LiNbO3-type PbNiO3 by DFT-HSE06 => calculated smallest direct gap 1.34 eV, density 8.88 g/cm³
orthorhombic LuNi4Al (Cmmm, orthorhombic) by DFT-r2SCAN => net spin moment 0.00 μB per atom
GdRhBiH2 (P63/mmc) by DFT-r2SCAN => volume 15.3 Å³/atom
tetragonal Sc2MgAs2 (P4/mbm, tetragonal) by DFT-r2SCAN => density 4.52 g/cm³, cohesive energy 4.24 eV per atom, DOS(EF) 0.138 per eV per atom
Li2ZrF6 (P-31m) by DD-r2SCANH with spin-orbit coupling => calculated bandgap 12.65 eV
hexagonal GdGaAl (P6_3/mmc, hexagonal) by DFT-r2SCAN => bulk modulus B0 72 GPa
tetragonal HgCdSiTe4 (I-4, tetragonal) by DFT-HSE06 => calculated bandgap 1.69 eV
Li2AgAl (F-43m) by DFT-PBE => calculated bandgap 0.00 eV
Pb2Sb2Te5 (P-3m1) by DFT-r2SCAN => density 6.76 g/cm³, formation energy ΔEcp relative to the most competing phases 60 meV atom⁻¹, cohesive energy 2.69 eV per atom, DOS(EF) 0.09 per eV per atom
double perovskite Ba2NiMoO6 by DFT-HSE06 => calculated bandgap 3.61 eV
trigonal La2EuMg3 (P-3m1, trigonal) by DFT-r2SCAN => bulk modulus B0 30 GPa
Ca3CdS4 (Pmmm) by r2SCAN+rVV10 => density 3.38 g/cm³, cohesive energy 4.57 eV per atom